We ran PBE on K2LiOs2O6 in R-3 and found that its D_calc is 5.971 g/cm³, its average nearest-neighbor distance is 2.158 Å, its lattice constant a is 5.429 Å, its c is 18.36 Å and its mean bond length between the K site and its 11 nearest neighbours is 2.926 Å.